acetylacetonate release RuO(acac)* → RuO* + acac* on ruthenium (10-11), acac: acetylacetonate | r2SCAN+rVV10//rev-vdW-DF2 (remark: the same calculation in rev-vdW-DF2 missed its lab check; DFT didn't follow the whole path) | activation barrier from the adsorbed reactant: 1.17 eV
bond scission HCOOH(a) → COOH(a) + H(a) on Mo(110) with an ethylbenzene adlayer of 1.7 molecules/nm², 1.75 nm² cell, PhEt: ethylbenzene | optB88-vdW//rev-vdW-DF2 (remark: the same calculation in rev-vdW-DF2 missed its lab check on clean surfaces' barriers; the barrier may be too high, as the path starts above the reactants' lowest state; the search may have missed a lower arrangement of the layer) | activation barrier from the adsorbed reactant: 0.54 eV | reverse activation barrier from the separately adsorbed products: 1.03 eV
the reaction CH3F* → CH3* + F* on Rh(211) | RPBE//rev-vdW-DF2 | activation barrier from the adsorbed reactant: 1.18 eV | energy of the transition state relative to the gas-phase reactant: 1.24 eV